We ran r2SCAN+rVV10 on the reaction Ge-O-H* + GaMe3 → Ge-O-GaMe2* + CH4 (next cycle's ligand exchange; following O-H* + GeCl4 → O-GeCl3* + HCl and then O-GeCl3* + H2O → O-GeCl2(OH)* + HCl and then O-GeCl2(OH)* + H2O → O-GeCl(OH)2* + HCl and then O-GeCl(OH)2* + H2O → O-Ge(OH)3* + HCl; the grafted Ge is bonded to one O of the surface) on α-cristobalite SiO2(101) with 4.9 single silanols per nm² (1.63 nm² cell) and found that its calculated thin-slab band gap with surface states for the starting surface is 6.47 eV, its calculated thin-slab band gap with surface states for the activated complex is 5.10 eV and its calculated thin-slab E_g including surface states after reaction and desorption of any gaseous byproduct is 5.49 eV. We ran HSE06-D3(BJ)//r2SCAN+rVV10 on the reaction O-H* + Si2Cl6 → O-Si(SiCl3)Cl2* + HCl (first ligand exchange; SiCl3 = trichlorosilyl) on hydroxylated m-ZrO2(-111) slab carrying 2.3 terminal OH, 2.3 bridging OH and 2.3 H2O per square nanometre (simulation box cross-sectional area: 1.33 nm2) (remark: other bonds change too) and found that its calculated thin-slab E_g including surface states after reaction and desorption of any gaseous byproduct is 5.55 eV, its energy of the slab's highest occupied state with respect to vacuum after reaction and desorption of any gaseous byproduct is -7.58 eV and its vacuum-referenced LUMO level of the slab after the step and desorption of any gaseous product is -2.03 eV. We ran HSE06-D3(BJ)//r2SCAN+rVV10 on the etch step H2O2(g) → H2O (near the surface, with no covalent bond to it) + O (on a further Ge and its neighbour Ge), with the surface's Ge-Ge and Ge-Ge parted (the first reaction of H2O2 near the Ge-Ge back bond of (*Ge)(*Si)(*SiH)GeH) on hydrogen-passivated Si0.5Ge0.5(100)-2×1 surface with a single H bonded to every dimer atom (near the site: one Ge that starts bonded to Si at 2.38, Ge at 2.44, Ge at 2.44 and Ge at 2.46 Å, 1.22 nm² cell) (remark: its k-points omit Γ, so the gap may be too wide; one random arrangement of the alloy) and found that its calculated electronic band gap of the thin slab prior to the step, with surface states included is 2.07 eV, its energy of the highest occupied state of the initial slab, referenced to vacuum is -5.26 eV, its energy of the lowest unoccupied state of the initial slab, referenced to vacuum is -3.19 eV, its calculated electronic band gap of the thin slab in the transition structure, with surface states included is 0.74 eV and its calculated electronic band gap of the product-adsorbed thin slab, with surface states included is 0.93 eV. We ran r2SCAN+rVV10 on the etch step (*Si)3SiI + HI(g) → (*Si)2SiI2 + *SiH (HI breaking the Si-Si back bond) on Si(111), with one H on each top Si atom (1.15 nm² cell) (remark: its k-points omit Γ, so the gap may be too wide) and found that its calculated electronic band gap of the thin slab prior to the step, with surface states included is 1.43 eV and its calculated electronic band gap of the product-adsorbed thin slab, with surface states included is 1.47 eV. We ran HSE06-D3(BJ)//r2SCAN+rVV10 on the etch step (*N)2SiF2 + HF(g) + NH3(g) → (*N)SiF3 + *NH + NH3(g) (HF breaking the Si-N back bond, with NH3 as the proton's relay; once the site has reacted with 1 HF) on amorphous Si3N4 with NH2 and NH surface densities of 4.3 and 4.3 nm⁻² (at the silicon atom that originally has 1.59 and 1.60 Å Si-F bonds and 1.71 and 1.73 Å Si-N bonds, losing the 1.71 Å bond, 1.16 nm² per cell) (remark: one patch of a glass that a learned potential made; one site of one small amorphous model; the surface is metastable, as it has a lower form) and found that its calculated electronic band gap of the thin slab prior to the step, with surface states included is 4.60 eV, its energy of the highest occupied state of the initial slab, referenced to vacuum is -5.65 eV and its energy of the lowest unoccupied state of the initial slab, referenced to vacuum is -1.05 eV. We ran HSE06-D3(BJ)//r2SCAN+rVV10 on the etch step (*Ge)SiH2(OH) + HF(g) → *GeH + SiH2F(OH)(g) (HF breaking the last Si-Ge back bond) on H-Ge(111) surface with each top Ge atom singly terminated (simulation box with 1.25 nm² in-plane area) (remark: its k-points omit Γ, so the gap may be too wide) and found that its calculated electronic band gap of the thin slab prior to the step, with surface states included is 1.82 eV, its energy of the highest occupied state of the initial slab, referenced to vacuum is -5.03 eV, its energy of the lowest unoccupied state of the initial slab, referenced to vacuum is -3.21 eV, its calculated electronic band gap of the thin slab in the transition structure, with surface states included is 1.83 eV, its calculated E_g (thin slab with surface states, after the step, any gaseous product desorbed) is 1.82 eV and its slab HOMO energy vs. vacuum after reaction, with any gas-phase product removed is -4.87 eV. When the reaction Si2H6(g) → SiH3* + SiH3* (dissociative adsorption; SiH3 goes to the Ga atom and SiH3 to the P atom) at the two atoms of one dimer (bare Ga and bare P) on clean GaP(001) (2×4) surface reconstructed with mixed dimers (simulation box cross-sectional area: 2.36 nm2) is calculated with HSE06-D3(BJ)//r2SCAN+rVV10 (remark: its k-points omit Γ, so the gap may be too wide; the path's product lies well above the lowest), the calculated final-state thin-slab band gap (products adsorbed, surface states included) is 1.91 eV.